First-principles data

low-density amorphous InGaZnO4 (5.24 g/cm³), Ga atom (bonded to 4 O; 3.24 Å from the defect) at interstitial H (charge +1; as a hydroxyl; nearest metals Ga at 2.4 Å, Zn at 2.5 Å, In at 2.9 Å, Zn at 2.9 Å and Zn at 3.0 Å) | r²SCAN (remark: such values missed their lab check; a learned potential made the glass; includes a lasting rearrangement of the glass) | ⁷¹Ga quadrupolar coupling constant C_Q: 13.0 MHz | electric-field-gradient (EFG) asymmetry η: 0.34